Computed values

With r²SCAN, we obtain for an O atom (bonded to 3 In and 1 Zn; 3.97 Å from the defect) at an O vacancy holding one H (charge +1; as H on metal; the missing O was bonded to 4 In; nearest metals In at 2.0 Å, In at 2.3 Å, In at 2.5 Å, In at 2.9 Å and Zn at 3.4 Å) in amorphous In-Zn mixed oxide with a molar In-to-Zn ratio of 5:1 (remark: such values missed their lab check; a learned potential made the glass) a quadrupole coupling C_Q of ¹⁷O of 1.77 MHz and a field-gradient asymmetry η of 0.78.
With HSE06 on r2SCAN geometries, we obtain for an O atom (bonded to 1 In, 1 Ga and 1 Zn; 2.03 Å from the defect) at interstitial H (charge -1; as a hydroxyl; nearest metals Zn at 2.2 Å, Ga at 2.2 Å, In at 2.7 Å, Zn at 2.8 Å and Ga at 3.1 Å) in amorphous In-Ga-Zn oxide (In:Ga:Zn = 1:2:1) (remark: such values missed their lab check; a learned potential made the glass; metals trap two of the electrons, and in HSE06 such forms are almost never as stable as charge +1) a quadrupole coupling C_Q of ¹⁷O of 4.52 MHz.
Calculations on an O atom (bonded to 1 In and 3 Ga; 3.59 Å from the defect) at an O vacancy (charge +2; the missing O was bonded to 2 In and 2 Ga; nearest metals Ga at 1.7 Å, Ga at 2.2 Å, In at 2.5 Å, In at 2.9 Å and Ga at 3.1 Å) in amorphous In-Ga mixed oxide with a molar In-to-Ga ratio of 1:5 with r²SCAN (remark: such values missed their lab check; a learned potential made the glass; includes a lasting rearrangement of the glass) yield a quadrupole coupling C_Q of ¹⁷O of 4.21 MHz and a field-gradient asymmetry η of 0.23.
With LAK on r2SCAN geometries, we obtain for an O atom (bonded to 1 Ga and 3 Zn; 3.26 Å from the defect) at an O vacancy (charge +2; the missing O was bonded to 4 Zn; nearest metals Zn at 2.2 Å, Zn at 2.5 Å, Zn at 2.6 Å, Ga at 3.3 Å and Ga at 3.6 Å) in amorphous InGaZnO_x (In/Ga/Zn molar ratio 1/1/2) (remark: such values missed their lab check; a learned potential made the glass) a quadrupole coupling C_Q of ¹⁷O of 2.77 MHz.
With LAK on r2SCAN geometries, we obtain for an O atom (bonded to 2 In and 2 Zn; 3.97 Å from the defect) at interstitial H (charge +1; as a hydroxyl; nearest metals Zn at 2.5 Å, In at 2.6 Å, In at 2.6 Å, Zn at 2.7 Å and In at 2.8 Å) in amorphous In-Zn mixed oxide with a molar In-to-Zn ratio of 2:1 (remark: such values missed their lab check; a learned potential made the glass) a quadrupole coupling C_Q of ¹⁷O of -2.22 MHz.
Calculations on an O atom (bonded to 1 In and 2 Ga at 1.86 to 2.18 Å) in amorphous In-Ga-Zn oxide (In:Ga:Zn = 1:4:1) (defect-free, quenched sample 8) with HSE06 on r2SCAN geometries (remark: such values missed their lab check; a learned potential made the glass; the sign means little, as η is near 1) yield a quadrupole coupling C_Q of ¹⁷O of 4.73 MHz.
Calculations on an O atom (bonded to 2 Ga and 1 Zn; 2.95 Å from the defect) at interstitial H (charge -1; as a hydroxyl; nearest metals Ga at 2.4 Å, Zn at 2.5 Å, Zn at 2.7 Å, Ga at 3.2 Å and Ga at 3.2 Å) in amorphous Ga-Zn oxide (Ga:Zn = 2:1) with HSE06 on r2SCAN geometries (remark: such values missed their lab check; a learned potential made the glass; metals trap two of the electrons; the sign means little, as η is near 1) yield a quadrupole coupling C_Q of ¹⁷O of -4.47 MHz.
With r²SCAN, we obtain for an O atom (bonded to 1 In, 1 Ga and 1 Zn at 1.95 to 2.10 Å) in amorphous In-Ga-Zn oxide (In:Ga:Zn = 1:3:2) (defect-free, quenched sample 8) (remark: such values missed their lab check; a learned potential made the glass) a quadrupole coupling C_Q of ¹⁷O of 4.75 MHz and a field-gradient asymmetry η of 0.24.
Calculations on an O atom (bonded to 2 Ga and 2 Zn; 2.29 Å from the defect) at an O vacancy (charge +2; the missing O was bonded to 2 Ga and 2 Zn; nearest metals Ga at 2.1 Å, Zn at 2.2 Å, Zn at 2.4 Å, Ga at 2.4 Å and Zn at 3.2 Å) in amorphous InGaZnO_x (In/Ga/Zn molar ratio 2/1/3) with HSE06 on r2SCAN geometries (remark: such values missed their lab check; a learned potential made the glass) yield a quadrupole coupling C_Q of ¹⁷O of -3.43 MHz.
With r²SCAN, we obtain for an O atom (bonded to 2 In and 1 Ga at 1.86 to 2.09 Å) in amorphous In-Ga-Zn oxide (In:Ga:Zn = 2:3:1) (defect-free, quenched sample 5) (remark: such values missed their lab check; a learned potential made the glass) a quadrupole coupling C_Q of ¹⁷O of 5.83 MHz and a field-gradient asymmetry η of 0.37.
Calculations on an O atom (bonded to 1 In and 2 Ga at 1.84 to 2.09 Å) in amorphous In-Ga mixed oxide with a molar In-to-Ga ratio of 1:2 (quenched sample no. 4, free of defects) with HSE06 on r2SCAN geometries (remark: such values missed their lab check; a learned potential made the glass) yield a quadrupole coupling C_Q of ¹⁷O of 5.11 MHz.
Calculations on an O atom (neighbours Ga at 1.86 Å (which has 4 O), Ga at 1.92 Å (3 O), Ga at 1.92 Å (5 O); 3.08 Å from the defect) at an O vacancy holding one H (charge -1; as H on metal; the missing O was bonded to 3 Ga; nearest metals Ga at 1.5 Å, Ga at 1.8 Å, Ga at 2.2 Å, Ga at 3.3 Å and Ga at 3.4 Å) in amorphous Ga2O3 with LAK on r2SCAN geometries (remark: such values missed their lab check; a learned potential made the glass; metals trap two of the electrons) yield a quadrupole coupling C_Q of ¹⁷O of 4.74 MHz and a field-gradient asymmetry η of 0.50.